{"compound": "SrPd2Ga(10-10) slab", "space_group": "P63/mmc", "system": "thickness t = 11.3 Å", "method": "HSEsol", "remark": "doubtful: it includes the strain energy of another functional's geometry", "γ_surf [J/m2]": 1.27}
{"compound": "ScCoH3(100) slab", "space_group": "Cmcm", "system": "thickness t = 6.9 Å", "method": "PET-OMat-S (machine-learned potential)", "γ_surf [J/m2]": 1.36}
{"compound": "ZrIrNiAl(110) slab", "space_group": "F-43m", "system": "thickness t = 8.8 Å", "method": "DFT (PBEsol)", "γ_surf [J/m2]": 1.81}
{"compound": "HfTi2AlN(110) slab", "space_group": "Cmcm", "system": "thickness t = 11.9 Å", "method": "SevenNet-l3i5 (machine-learned potential)", "γ_surf [J/m2]": 1.49}
{"compound": "ZrOsAs(10-10) slab", "space_group": "P-62m", "system": "thickness t = 17.0 Å", "method": "DFT (PBEsol)", "γ_surf [J/m2]": 2.31}
{"compound": "Ti3MoC4(010) slab", "space_group": "C2/m", "system": "thickness t = 7.6 Å", "method": "PET-OMat-S (machine-learned potential)", "γ_surf [J/m2]": 3.12}
{"compound": "Ta2MoCo9", "space_group": "P-3m1", "system": "(0001) surface, 18.6 Å film", "method": "r2SCAN meta-GGA", "γ_surf [J/m2]": 2.98}
{"compound": "Sc2N(001) slab", "space_group": "I41/amd", "system": "thickness t = 4.7 Å", "method": "PET-OMAD-S (machine-learned potential)", "γ_surf [J/m2]": 1.18}